interstitial Pt atom in fluorinated silicate glass (SiOF) containing 7% F, charge state 0, averaged over cells; DD-PBE0 on r²SCAN geometries (remark: not checked against measurements; the glass is a bond-switching model); barrier to migrate 10 Å from its lowest site 1.40 eV
an extra Ga atom in amorphous SiOₓ with x = 1.75, charge +1, mean over cells; r2SCAN (remark: not checked against measurements; the glass is a bond-switching model); barrier to migrate 10 Å from its lowest site 0.62 eV
an extra Ni atom in amorphous silicon oxycarbide with 9% C and no H, charge 0, mean over cells; PBEsol on r²SCAN geometries (remark: not checked against measurements; the glass is a bond-switching model); barrier to migrate 10 Å from its lowest site 2.01 eV
Ir interstitial in hydrogenated amorphous silicon nitride (a-SiN:H, 20 at.% H), charge state +1, averaged over cells; HSE06 on r²SCAN geometries (remark: not checked against measurements; the glass is a bond-switching model; a lower path may be missing); barrier to migrate 10 Å from its lowest site 4.23 eV
excess Al atom in non-crystalline As$_2$Se$_3$, charge state +1, averaged over cells; HSE06 on r²SCAN geometries (remark: the same calculation in r2SCAN missed its lab check; a learned potential made the glass; the guest binds to a flaw of the glass in some cells); barrier to migrate 10 Å from its lowest site 1.89 eV
Mo interstitial in hydrogenated amorphous silicon nitride (a-SiN:H, 20 at.% H), charge state 0, averaged over cells; HSE06 on r²SCAN geometries (remark: not checked against measurements; the glass is a bond-switching model; a lower path may be missing; the glass settles at the lowest site, which raises the barrier; may be too low, as a lower state was found); barrier to migrate 10 Å from its lowest site 3.29 eV
an extra Ni atom in amorphous LaAlO3, charge 0, mean over cells; HSE06 on r²SCAN geometries (remark: not checked against measurements; a learned potential made the glass); barrier to migrate 10 Å from its lowest site 2.01 eV
interstitial Rh in amorphous SiBCN containing 8% H, charge state 0, averaged over cells; HSE06 on r²SCAN geometries (remark: not checked against measurements; the glass is a bond-switching model; the guest binds to a flaw of the glass in some cells; charge or spin leaves the guest in some cells; may be too low, as a lower state was found); barrier to migrate 10 Å from its lowest site 2.58 eV
excess Rh atom in non-crystalline GeSe, charge state +1, averaged over cells; DD-PBE0 on r²SCAN geometries (remark: not checked against measurements; a learned potential made the glass; a saddle is unconfirmed; an electronic state is unsure); barrier to migrate 10 Å from its lowest site 2.12 eV
excess Rh atom in non-crystalline La$_2$O$_3$, charge state +1, averaged over cells; PBEsol on r²SCAN geometries (remark: not checked against measurements; a learned potential made the glass; a lower path may be missing; the glass settles at the lowest site, which raises the barrier); barrier to migrate 10 Å from its lowest site 2.70 eV
an extra Co atom in amorphous SiO2 of low density, charge 0, mean over cells; r²SCAN+rVV10 on r²SCAN geometries (remark: not checked against measurements; the glass is a bond-switching model; an electronic state is unsure); barrier to migrate 10 Å from its lowest site 1.17 eV
excess Y atom in non-crystalline TiO$_2$, charge state +3, averaged over cells; r²SCAN+rVV10 on r²SCAN geometries (remark: not checked against measurements; a learned potential made the glass; a lower path may be missing); barrier to migrate 10 Å from its lowest site 3.25 eV
excess Ir atom in non-crystalline LaAlO$_3$, charge state +1, averaged over cells; DD-PBE0 on r²SCAN geometries (remark: not checked against measurements; a learned potential made the glass; an electronic state is unsure; a saddle is unconfirmed); barrier to migrate 10 Å from its lowest site 3.30 eV
Bi interstitial in hydrogenated amorphous silicon nitride (a-SiN:H, 20 at.% H), charge state 0, averaged over cells; HSE06 on r²SCAN geometries (remark: not checked against measurements; the glass is a bond-switching model; a lower path may be missing; charge or spin leaves the guest in some cells; an electronic state is unsure); barrier to migrate 10 Å from its lowest site 4.26 eV
an extra Co atom in organosilicate glass (SiCOH) with CH2 as a quarter of its bridges, charge 0, mean over cells; DD-PBE0 on r²SCAN geometries (remark: not checked against measurements; the glass is a bond-switching model; an electronic state is unsure); barrier to migrate 10 Å from its lowest site 2.47 eV
excess Ir atom in non-crystalline Al$_2$SiO$_5$, charge state 0, averaged over cells; HSE06 on r²SCAN geometries (remark: not checked against measurements; a learned potential made the glass); barrier to migrate 10 Å from its lowest site 2.18 eV
an extra Ag atom in amorphous GeSe2, charge +1, mean over cells; PBEsol on r²SCAN geometries (remark: not checked against measurements; a learned potential made the glass; the guest binds to a flaw of the glass in some cells); barrier to migrate 10 Å from its lowest site 0.58 eV
excess Sr atom in non-crystalline AlN, charge state +2, averaged over cells; DD-PBE0 on r²SCAN geometries (remark: not checked against measurements; a learned potential made the glass; a lower path may be missing); barrier to migrate 10 Å from its lowest site 4.28 eV
Pt interstitial in hydrogenated amorphous silicon nitride (a-SiN:H, 20 at.% H), charge state 0, averaged over cells; DD-PBE0 on r²SCAN geometries (remark: not checked against measurements; the glass is a bond-switching model); barrier to migrate 10 Å from its lowest site 3.34 eV
single Ni impurity atom in densified SiO$_2$ glass, charge state +1, averaged over cells; PBEsol on r²SCAN geometries (remark: not checked against measurements; the glass is a bond-switching model); barrier to migrate 10 Å from its lowest site 0.81 eV
excess Sc atom in non-crystalline Si$_2$N$_2$O, charge state +1, averaged over cells; PBEsol on r²SCAN geometries (remark: not checked against measurements; a learned potential made the glass; a lower path may be missing; the guest binds to a flaw of the glass in some cells; the glass settles at the lowest site, which raises the barrier); barrier to migrate 10 Å from its lowest site 3.56 eV
an extra Ge atom in amorphous Zr2Al2O7, charge +2, mean over cells; r²SCAN+rVV10 on r²SCAN geometries (remark: not checked against measurements; a learned potential made the glass; a lower path may be missing); barrier to migrate 10 Å from its lowest site 3.08 eV
an extra Mo atom in borophosphosilicate glass with three B and two P to 14 Si, charge +1, mean over cells; r2SCAN (remark: not checked against measurements; the glass is a bond-switching model; an electronic state is unsure); barrier to migrate 10 Å from its lowest site 2.33 eV
excess Ru atom in non-crystalline As$_2$Se$_3$, charge state 0, averaged over cells; r2SCAN (remark: not checked against measurements; a learned potential made the glass; the guest binds to a flaw of the glass in some cells; a lower path may be missing); barrier to migrate 10 Å from its lowest site 2.57 eV